DFT results

According to r2SCAN meta-GGA, tetragonal CdGa4Sb4S in I-4 has a net magnetic moment μ of 0.00 Bohr magnetons per atom.

At the r2SCAN meta-GGA level, rhombohedral Ba4OF3 in R-3m shows a maximum local moment m_max of 0.12 μB, a net magnetization of 0.00 T and a Fermi-level spin polarization magnitude of 0.00 %.

According to BSE on r2SCAN, rhombohedral LiPF6 in R-3 has a fluorine K-edge XANES linear dichroic signal of 0.20 Mb and an energy of the first F K-edge peak below the conduction band minimum (BSE) of 4.6 eV.

At the an optimally tuned hybrid with spin-orbit coupling level, Ca2Ge3O8 in C2/m shows a calculated bandgap energy of 6.18 eV.

According to r2SCAN meta-GGA, trigonal CaIr2P2 (calcium iridium phosphide) in P3_221 has a B0 of 149 GPa.

At the r2SCAN meta-GGA level, AgAlCl4 in I-4 shows a volume per atom of 28.5 Å^3/atom.

According to r2SCAN meta-GGA, Bi(N3)3 in P-1 has a G-modulus of 12 GPa and a modulus of elasticity in tension of 30 GPa.

At the r2SCAN meta-GGA level, trigonal LuSnSbO6 in P312 shows a Debye average elastic wave velocity (vm) of 3.71 km s⁻¹, a longitudinal sound velocity along the fastest direction of 6.68 km s⁻¹, a minimum acoustic velocity v_min over all propagation directions of 2.94 km s⁻¹, an acoustic impedance Z (polycrystal) of 45.2 MRayl and an amorphous limit of the lattice thermal conductivity at 300 K from the Cahill model of 1.11 W/(m K).